DFT results

compound  space group  case  theory  result
Ba2CdS3  Pnma  -  GW (G0W0@PBEsol)  theoretical largest spacing between adjacent energy levels near the Fermi level 3.075 eV; theoretical E_LUMO − E_HOMO 3.075 eV
Ba2SrCl6  P-62m  point defect S_Cl (12-fold site), 8.33% S substitution  TASK  total spin moment per cell 1 μB; largest on-site spin moment 0.468 μB